First-principles data

r2SCAN+rVV10 run on isolated slab with 6 metal-atom layers built from bulk ferroelectric Pca21 HfO2 in the (001) orientation, polar axis ∥ c, H2O adsorbed on both sides (4 per side per 26 Å² cell), the positive side losing 1 H⁺ per cell to the negative side (remark: not checked against measurements; some molecules are loosely bound and turn easily; sensitive to the arrangement of H; the k-mesh can miss a band edge) finished: ionization energy at the positive polar face = 6.61 eV, ionization potential of the negatively polarized surface = 6.65 eV, E_vac − E_CBM at the positive polar face = 1.69 eV, electron affinity (negative polarization face) = 1.73 eV, computed bandgap energy (counting any surface states) = 4.92 eV
r2SCAN+rVV10 run on a free-standing (010) film of 6 cation layers cut from polar orthorhombic (Pca21) Hf0.5Zr0.5O2, polar axis c, Hf and Zr in alternate planes, with 1 HF taken up on each face per 27 Å² cell (remark: the same calculation in HSE06 missed its lab check; sensitive to the arrangement of H; the k-mesh can miss a band edge) finished: depth of the bulk valence band maximum below the average of the two surface vacuum levels = 8.30 eV
r2SCAN+rVV10 run on free-standing (011) slab of antipolar orthorhombic (Pbca) ZrO2 with 8 cation layers, hkl in the 10.1 × 5.3 × 5.1 Å cell setting, 3 H2O/74 Å² adsorbed on each face (remark: the same calculation in HSE06 missed its lab check; sensitive to the arrangement of H; the k-mesh can miss a band edge) finished: IE from the bulk valence band edge (higher-E_vac face) = 6.72 eV, depth of the bulk valence band maximum below the lower of the two surface vacuum levels = 6.69 eV